Calculated properties

Formula & Space group & System & Method & Result & lab value \\
\hline
pentasodium triphosphate & C2/c, monoclinic & - & r2SCAN meta-GGA & formation energy from the elements -2.41 eV atom⁻¹ & formation enthalpy = -1054 kcal/mol (form II, 298 K) \\
ZnGaCr4Se8 & F-43m & - & r2SCAN meta-GGA & magnetic moment per atom 0.91 Bohr magnetons per atom & - \\
ordered K$_{0.5}$Li$_{0.5}$SbS$_2$ & Cmcm, orthorhombic & Mössbauer signal from 121Sb nuclei & r2SCAN meta-GGA & Sb isomer shift relative to InSb -8.22 mm/s; Sb quadrupole interaction eQV_zz -0.62 mm/s; EFG tensor eigenvalue V$_{zz}$ for Sb 1.42 ×10²¹ V/m²; EFG asymmetry (Sb) 0.58 & - \\
Sc$_4$Se$_2$S & Cmmm, orthorhombic & - & r2SCAN meta-GGA & volume-specific absorption cross-section σ$_{abs}$/V of a small sphere in H₂O (400–700 nm) 34 μm²/μm³; volume-specific absorption cross-section σ$_{abs}$/V of a small sphere in H₂O (700–1350 nm) 6.6 μm²/μm³ & - \\
EuCu4P3 & P4/mmm & - & r2SCAN meta-GGA & mean Bader charge on europium atoms 1.37 e; mean Bader charge on copper atoms 0.26 e; mean Bader charge on phosphorus atoms -0.80 e & - \\
Y2HfN3 & Immm & - & r2SCAN meta-GGA & visible light transmittance of a 10 nm film 94 %; energy width ΔE of the hyperbolic window 0.00 eV; mean imaginary dielectric constant ε₂ due to interband transitions at wavelengths of 800 to 2500 nm 3.4 & - \\
MgAuAl2 & Cmcm & - & r2SCAN meta-GGA & unscreened Drude plasma frequency ħω_p 6.03 eV; minimum Drude plasma frequency over polarization directions 4.68 eV; solar energy absorption of an opaque layer 36 %; visible light transmittance of a 10 nm film 15 %; mean imaginary dielectric constant ε₂ due to interband transitions at wavelengths of 800 to 2500 nm 24 & - \\
Mg2Au2Zn & Immm & - & r2SCAN meta-GGA & volume 18.5 Å3/atom & - \\
SrAu$_2$ZnGe & Imm2, orthorhombic & - & r2SCAN meta-GGA & Au–Ge nearest-neighbor distance 2.52 angstrom; Zn–Ge nearest-neighbor distance 2.60 angstrom; Sr–Au nearest-neighbor distance 3.35 angstrom & - \\
ZrMnPd6 & P4/mmm & - & r2SCAN meta-GGA & d ln μ/d ln V of the magnetic moment μ 0.16; K 169 GPa & - \\
BaSr$_2$GeI$_8$ & P2/m, monoclinic & - & r2SCAN+rVV10 & Ge–I nearest-neighbor distance 3.00 angstrom; Sr–I nearest-neighbor distance 3.26 angstrom; Ba–I nearest-neighbor distance 3.38 angstrom & - \\
ordered Hf$_{0.5}$Zr$_{1.5}$Au & P4mm, tetragonal & - & r2SCAN meta-GGA & formation energy from the elements -0.46 eV atom⁻¹ & - \\
Ag$_2$(SH)Cl & P4mm, tetragonal & - & r2SCAN+rVV10 & Bader volume averaged over Ag sites 20.1 Å3; Bader volume averaged over H sites 5.3 Å3; Bader volume averaged over S sites 19.7 Å3; Bader volume averaged over Cl sites 25.5 Å3 & - \\
La$_2$Ir$_3$AgGe$_4$ & P-4m2, tetragonal & - & r2SCAN meta-GGA & energy width ΔE of the hyperbolic window 0.00 eV; mean imaginary dielectric constant ε₂ due to interband transitions at wavelengths of 800 to 2500 nm 44 & - \\
Zn(H2PO2)2·H2O & P21/c & - & r2SCAN meta-GGA & elastic stiffness constant C$_{44}$ 16.6 GPa; elastic stiffness constant C$_{55}$ 16.4 GPa; elastic stiffness constant C$_{66}$ 19.8 GPa; elastic stiffness constant C$_{15}$ -1.5 GPa; elastic stiffness constant C$_{25}$ -0.6 GPa; elastic stiffness constant C$_{35}$ -9.4 GPa & - \\
Na$_2$ZnCoF$_6$ & P2$_1$/c, monoclinic & - & r2SCAN+U shifted to the HSE06 gap & zero-frequency electronic refractive index 1.46; ε$_∞$ 2.14; refractive index n (λ = 589 nm) 1.47; birefringence Δn at long wavelengths 0.003; optical birefringence at 589 nm 0.003; Abbe number 74 & - \\
LiAmO2 & Pnma & - & r2SCAN meta-GGA & magnitude of the Am spin magnetic moment with spin-orbit coupling 5.19 Bohr magnetons; net spin magnetic moment including spin–orbit interaction 5.84 μB per formula unit & - \\
Rb2K2CdAs2 & R-3m & - & r2SCAN+rVV10 & volume 39.7 Å3/atom & - \\
Ti$_3$ZnGa$_2$ & P4/mmm, tetragonal & - & r2SCAN meta-GGA & CIELAB lightness L* 75; CIE 1976 a* coordinate 0.00; b* (CIELAB color) -1; CIELAB chroma C* 1 & - \\
Ca$_2$Pt$_4$InSb$_3$ & P-4m2, tetragonal & - & r2SCAN meta-GGA & density of states at the Fermi level 0.48 per eV per atom & - \\
Ba$_2$AuGa$_5$ & Cmcm, orthorhombic & - & r2SCAN meta-GGA & formation energy from the elements -0.55 eV atom⁻¹ & - \\
CaBi$_2$RuO$_8$ & P2/m, monoclinic & - & r2SCAN meta-GGA & magnetic moment per atom 0.00 Bohr magnetons per atom & - \\
Hf$_3$CTe & Cmcm, orthorhombic & - & r2SCAN meta-GGA & mean imaginary dielectric constant ε₂ due to interband transitions at wavelengths of 800 to 2500 nm 41 & - \\
Ca$_3$Pd$_4$P$_4$ & Pmmm, orthorhombic & - & r2SCAN meta-GGA & calculated VBM–CBM gap 0.00 eV & - \\